{"compound": "Ti diffusion along the bcc W Σ3[1-10](112) STGB", "method": "DFT-PBEsol", "remark": "the same calculation in r2SCAN missed its lab check", "Q = E_f + Em along [1-10] (E_f = 0 if no defect must form) [eV]": 4.77, "Q = E_f + Em along [11-1] (E_f = 0 if no defect must form) [eV]": 4.68, "activation energy in the easiest direction minus the bulk value [eV]": -0.61, "activation energy of the triple product sδD_gb minus that of bulk diffusion (easiest direction) [eV]": -0.47}